When PtPdGeSi in Pmc21 (+0.8% uniaxial strain along [001]) is calculated with r2SCAN meta-GGA, the a is 3.581 angstrom, the b lattice parameter is 6.123 angstrom, the unit-cell parameter c is 5.713 angstrom, the D_calc is 10.66 g/cm³, the mean nearest-neighbour distance is 2.464 angstrom and the shortest Pt nearest-neighbour distance is 2.485 angstrom.
We ran DFT (PBEsol) on trigonal In2AgF3 in P-3m1 (on the lattice of Li2AgF3) and found that its mean nearest-neighbour distance is 2.135 angstrom and its mean In-site bond distance (CN = 6) is 2.190 angstrom.
We ran HSE06@PBE on monoclinic Al2B3N3P2 in Cm (at 5 GPa) and found that its computed band gap Eg is 1.5 eV.
We ran WC on a sheet of CoNiO4 (-2% uniaxial strain along a shortest lattice vector) and found that its E_vac − EF is 7.8 eV.
When monoclinic Pt2PdNiSi4 in Pm is calculated with DFT-LDA (remark: doubtful: it includes the strain energy of another functional's geometry), the heat of formation is -0.7 eV per atom.
We ran DFT (PBEsol) on orthorhombic Mg10ZnAs in Amm2 and found that its D_calc is 2.537 g/cm³, its mean nearest-neighbour distance is 2.990 angstrom, its a is 10.04 angstrom, its b lattice parameter is 3.177 angstrom, its unit-cell parameter c is 15.73 angstrom and its mean Zn-site bond distance (CN = 12) is 3.035 angstrom.
When tetragonal ordered Sc0.8Al0.2N in I4/mmm (-1% uniaxial strain along [100]) is calculated with DFT (PBE), the strain energy per atom is 1.411 meV/atom and the axial stress under uniaxial loading (tensile positive) is -3.927 GPa.
When Pt3In3Sn2 in Pmm2 is calculated with LDA (VWN), the N(E) within ~0.2 eV of EF is 0.362 states/eV per atom.